Calculated properties

Formula  Symmetry  Theory  Remark  Result
La₂Pd₂PSbO₂  No. 99  PBEsol  -  elastic stiffness c33 90.06 GPa; elastic stiffness c44 39.31 GPa; Hill-averaged Poisson ratio 0.314; longitudinal sound velocity v_l (polycrystalline) 4.264 km s⁻¹; aggregate shear-wave velocity V_S 2.221 km s⁻¹; Debye characteristic temperature from elastic data 279.1 K
TiNbSe4  P2/m  GFN1-xTB (tight binding)  doubtful: it relaxed to a cell whose proportions differ from the given one's by over 8%  softest optical mode frequency at q = 0 (negative if unstable) 64.12 cm-1